Calculated properties

Compound; Space group; Functional; Remark; Result
Zn2GaO2N; Cmc21; r²SCAN+rVV10; -; ΔH_f -1.34 eV atom⁻¹
cubic GaP(110) grown on rhombohedral CuRhO2(10-14); -; r²SCAN+rVV10; -; "ideal work of separation (W_sep) 1.31 J m-2; minimum interfacial distance 1.61 Å; interface dipole Δ -0.640 eV"
Fm-3m K2S(111) on P63/mmc MoTe2(0001); -; r²SCAN+rVV10; -; "ideal work of separation (W_sep) 0.227 J m-2; minimum interfacial distance 3.47 Å; interface dipole Δ -0.929 eV"
Sr3Au on amorphous HfO2; -; r²SCAN with HSE06 band edges; "a learned potential made the glass; doubtful"; p-type barrier height 4.61 eV
film of orthorhombic CrB4(001) on rhombohedral LaAlO3(0001); -; r²SCAN+rVV10 with HSE06 band edges; this method failed a lab check: a barrier's change between two metals on one substrate; "n-type barrier height 1.35 eV; p-type barrier height 3.90 eV"
film of cubic Pt(111) on tetragonal Bi2O2Se(101), coincidence cell 4; -; r²SCAN+rVV10 with HSE06 band edges; this method failed a lab check: a barrier's change between two metals on one substrate; "n-type barrier height 0.0712 eV; p-type barrier height 0.877 eV"
tetragonal WSi2(101) grown on cubic LaAlO3(110), coincidence cell 2; -; r²SCAN+rVV10; -; "minimum interfacial distance 1.70 Å; interface dipole Δ 2.11 eV"
CaPtGa; Pnma; r2SCAN; -; "density ρ 8.52 g/cm3; formation energy ΔE_cp relative to the most competing phases -25 meV per atom; cohesive energy of the solid 4.52 eV atom⁻¹; density of states at the Fermi level 0.55 per eV per atom"
Pmn21 Cu2MgSiS4(010) on P-3m1 Ge2Sb2Te5(0001); -; r²SCAN+rVV10; -; "ideal work of separation (W_sep) 0.270 J m-2; minimum interfacial distance 3.51 Å; interface dipole Δ 0.0509 eV"
BaBi2O4; C2/m, monoclinic; r2SCAN; -; "density ρ 6.82 g/cm3; formation energy ΔE_cp relative to the most competing phases -28 meV per atom; cohesive energy of the solid 4.37 eV atom⁻¹"
NdScSb; I4/mmm; r2SCAN; -; "shear modulus G 37 GPa; E 93 GPa"
film of hexagonal Ti3AlC2(0001) on orthorhombic InGaN2(100) [wurtzite (11-20)]; -; r²SCAN+rVV10 with HSE06 band edges; this method failed a lab check: a barrier's change between two metals on one substrate; "n-type barrier height -0.284 eV; p-type barrier height 1.88 eV"
film of monoclinic CuAl(001) on cubic Li2O(111); -; r²SCAN+rVV10 with HSE06 band edges; this method failed a lab check: a barrier's change between two metals on one substrate; "n-type barrier height 3.49 eV; p-type barrier height 3.18 eV"
rhombohedral CdCN2(11-20) grown on hexagonal ZnO(11-20); -; r²SCAN+rVV10; -; "ideal work of separation (W_sep) 1.01 J m-2; minimum interfacial distance 2.07 Å; interface dipole Δ -1.39 eV"
F-43m ZnSe(100) on P4mm BaTiO3(100), fit 2; -; r²SCAN+rVV10; -; "ideal work of separation (W_sep) 1.13 J m-2; minimum interfacial distance 1.92 Å; interface dipole Δ 0.140 eV"
amorphous Al0.9Nb0.1O1.6 on 4H-SiC; -; r2SCAN; a learned potential made the glass; "dielectric layer mass density 3.09 g/cm3; insulator's high-frequency relative permittivity ε_∞ 2.83"
LiTiAl6; Fm-3m; r2SCAN; -; "shear modulus G 63 GPa; E 156 GPa"
Ge/Si0.3125Ge0.6875 heterostructure, strained to Ge (110); -; HSE06 + SOC; -; "barrier height for electrons going from Ge to Si0.3125Ge0.6875 -0.0305 eV; barrier height for holes going from Ge to Si0.3125Ge0.6875 0.207 eV; calculated energy gap of Ge 0.716 eV; calculated energy gap of Si0.3125Ge0.6875 0.893 eV"
cubic Ti3AlC(100) grown on cubic Ti3AlN(100); -; r²SCAN+rVV10; -; "ideal work of separation (W_sep) 4.69 J m-2; minimum interfacial distance 2.09 Å; contact potential difference V_CPD 0.595 eV"
rhombohedral LaCuO3(01-12) grown on tetragonal Ba2OTe(001); -; r²SCAN+rVV10; -; "minimum interfacial distance 2.00 Å; interface dipole Δ 2.75 eV"
monoclinic Ga2Se3(010) on a tetragonal BaSrTi2O6(100) [perovskite (110)] substrate; -; r²SCAN+rVV10 with HSE06 band edges; -; "barrier height for holes going from Ga2Se3 to BaSrTi2O6 2.85 eV; barrier height for electrons going from BaSrTi2O6 to Ga2Se3 1.60 eV"
orthorhombic TiSi(110) grown on rhombohedral GeTe(11-20); -; r²SCAN+rVV10; this method failed a lab check: work of separation; ideal work of separation (W_sep) 1.37 J m-2
trigonal ZrS2(0001) on a cubic Rb2S(110) substrate, coincidence cell 3; -; r²SCAN+rVV10 with HSE06 band edges; -; "barrier height for holes going from ZrS2 to Rb2S -0.763 eV; barrier height for electrons going from Rb2S to ZrS2 -2.05 eV"
monoclinic Ba3P14(010) grown on cubic SrTiO3(110); -; r²SCAN+rVV10; -; "ideal work of separation (W_sep) 0.797 J m-2; minimum interfacial distance 2.51 Å; interface dipole Δ 0.599 eV"